DFT results

With ωB97M-V//ωB97X-D3(BJ), we obtain for the gas-phase dissociation MoO2Et⁻ (rearranged) → MoO2⁻ + C2H5 (remark: not checked against measurements) a dissociation energy at 0 K of 3.74 eV.
Calculations on the reaction O-[C3H9Si]* + Zr(NMe2)4 → O-Zr(NMe2)3* + [C3H9Si]NMe2 (Zr(NMe2)4 = tetrakis(dimethylamido)zirconium) at a full inhibitor layer of (dimethylamino)trimethylsilane (bound by SiMe3(NMe2) + H* → SiC3H9* + C2H7N; 3.0 per nm²), less one molecule per cell, on hydroxylated m-ZrO<sub>2</sub>(-111) with 4.5 × 10¹⁴ bridging OH/cm² (supercell area 1.33 nm², p<sub>gas</sub> = 10 Pa) with transition-state theory on r²SCAN+rVV10 (remark: not checked against measurements; from a constrained structure, not a true saddle; the top may be a constrained point on the way into the layer; with estimated vibrations) yield a log10 of the prefactor of the reaction from the adsorbed state in s⁻¹ (250 °C) of 13.1 and a log10 of the rate constant of the reaction from the adsorbed state in s⁻¹ (250 °C) of -1.8.
Calculations on the reactant complex of the gas-phase reaction Mo(MeCp)(CO)2(NO) + Si(OH)(NH2)3 → Mo(OSi(NH2)3)(CO)2(NO) + MeCpH (singlet; second reactant: a molecular model of a silanol on nitride; surface modeled: silicon nitride; MeCpH: 1-methylcyclopentadiene) with PW6B95-D3(BJ)//ωB97X-D3(BJ) (remark: not checked against measurements) yield an enthalpy at 298 K relative to the separated reactants of -27.9 kJ/mol.
With RPBE//rev-vdW-DF2, we obtain for NCCN(a) → 2 CN(a) over Mo(110) an activation barrier from the adsorbed reactant of 0.42 eV.
With vdW-DF2, we obtain for iPrOH adsorbed on bare TiN(100) (adsorbed without dissociation, 0.86/nm²) a shortest bond from adsorbate O to surface Ti of 2.34 Å.
Calculations on dissociative electron attachment to gas-phase NiOCl yielding Cl⁻ and NiO with CCSD(T)//ωB97X-D3(BJ) (remark: not checked against measurements; some of this molecule's thresholds have a large triples correction) yield a thermochemical threshold energy at 0 K of 0.02 eV.
Calculations on the reaction O-H* + Ru(tmm)(CO)3 → O-Ru(CO)3(tmm·H)* (Ru(tmm)(CO)3 = tricarbonyl(trimethylenemethane)ruthenium) at a full inhibitor layer of acetic acid (bound by AcOH + OH* → C2H3O2* + H2O; 0.7 per nm²) on SiOCH model surface of methylated a-SiO<sub>2</sub> (2.8 Si-CH<sub>3</sub>/nm², 1.4 OH/nm²) (slab cell with a surface area of 1.45 nm²) with r²SCAN+rVV10 (remark: one patch of a glass that a learned potential made; the slab may have a lower form) yield a reacting H-C distance at the transition state of 1.53 Å, a reacting Ru-O distance at the transition state of 2.37 Å, a reacting O-H distance at the transition state of 1.15 Å and a reacting Ru-C distance at the transition state of 3.25 Å.
With ωB97M-V/SMD//B3LYP-D4, we obtain for the first intermediate in the aqueous cleavage of the Si-Si bond of Si(OH)3-SiH3 (a cluster model of silicon) by OH⁻ (6 further explicit waters, etchant at 1 mol/L, associative path; at this point: adduct) a Si-Si Wiberg bond order (bond to the leaving group) of 0.86, an intrinsic atomic orbital charge on the central Si of 1.52 e and an intrinsic atomic orbital charge on the leaving Si of 0.24 e.
With DFT (r2SCAN), we obtain for an O atom (bonded to 1 In and 2 Ga; 2.64 Å from the defect) at interstitial H (charge +1; as a hydroxyl; nearest metals Ga at 2.4 Å, Ga at 2.4 Å, Zn at 2.4 Å, Ga at 2.7 Å and Zn at 2.9 Å) in amorphous In-Ga-Zn oxide (In:Ga:Zn = 1:2:1) (remark: such values missed their lab check; a learned potential made the glass) a quadrupole coupling C_Q of ¹⁷O of 7.03 MHz and a field-gradient asymmetry η of 0.10.
With ωB97X-D3(BJ), we obtain for gaseous PtI3 (name: platinum triiodide) a zero-point energy of 0.047 eV.
Calculations on HCl on the bare MgO(100) surface (coverage 0.71 per nm², reacted: split into Cl (on Mg) and H (on O), 1 Cl-H bond opened) with ωB97M-V//r²SCAN+rVV10 (remark: not checked against measurements) yield a reactive adsorption energy from the gas (negative if exothermic) of -1.30 eV.
With HSE06 on r²SCAN geometries, we obtain for hexagonal ZnO (P63mc) with Al substituting for 6.25% of the Zn atoms (2.6×10²¹ cm⁻³) (periodic neutral impurities, r2SCAN lattice of the undoped host, spin-orbit coupling neglected) (remark: not checked against measurements) a Fermi level above the conduction band edge (undoped host with as many electrons in rigid bands) of 1.760 eV and a density of states at the Fermi level (undoped host with as many electrons in rigid bands) of 3.1e+21 per eV per cm³.
With DFT-LDA, we obtain for Be-alloyed rock-salt MgO containing 5 Be in place of Mg per 16 formula units (minimum-energy configuration among those sampled, fully optimized, P1 symmetry, a ≤ b ≤ c in pseudocubic notation) (remark: the same calculation in r2SCAN+rVV10 missed its lab check; the rock-salt cell is probably only metastable) a soft-mode frequency along a of 416 cm-1, a soft-mode frequency along b of 392 cm-1, a soft-mode frequency along c of 287 cm-1, a soft-mode share of the ionic permittivity along a of 0.13, a soft-mode share of the ionic permittivity along b of 0.12 and a soft-mode share of the ionic permittivity along c of 0.09.
With PBE0-D3(BJ)//ωB97X-D3(BJ), we obtain for e + SiH<sub>2</sub>(NiPr<sub>2</sub>) → NiPr<sub>2</sub> + SiH<sub>2</sub>+ + 2e (dissociative ionization, gas phase) (remark: not checked against measurements) a thermochemical threshold energy at 0 K of 11.95 eV.
With rev-vdW-DF2, we obtain for SiN(CH<sub>3</sub>)<sub>2</sub> on a tetragonal MoSi<sub>2</sub>(110) surface terminated by both Mo and Si atoms (remark: this method missed its lab check) a formation energy (against CH4(g), NH3(g), SiH4(g) and H2(g)) of 0.50 eV.
With PBEsol ΔSCF on r²SCAN+rVV10 geometries, we obtain for a surface O atom (bonded to 2 Ru, and to C of the adsorbate; 0.6 Å above the adsorbate-free surface's top heavy atom) beside intact adsorbed benzaldehyde on Ru(0001) with a quarter monolayer of atomic oxygen adsorbed at hcp hollows in a (2×2) arrangement (adsorbed at an areal density of 0.99/nm²) (remark: its lab check passed, but had no case like this; a bond of the surface opens) a core-level O 1s binding energy (from the Fermi level, calibrated to one measured line) of 530.75 eV.